* Li-Au-Ga compound LiAu2Ga (P4/mmm, no. 123): r2SCAN root-mean-square Fermi velocity 11.48 10⁵ m/s
* MnFe2B4 (manganese iron boride) (Immm, no. 71): r2SCAN root-mean-square Fermi velocity 3.00 10⁵ m/s, excess of the majority spin's squared plasma frequency over the minority's 0.0 eV²
* Hf2CoGa8 (P4/mmm): r2SCAN root-mean-square Fermi velocity 6.94 10⁵ m/s, ratio of the highest to the lowest plasma frequency 1.87
* Ru2Al3 (I4/mmm): r2SCAN root-mean-square Fermi velocity 6.54 10⁵ m/s, ratio of the highest to the lowest plasma frequency 1.62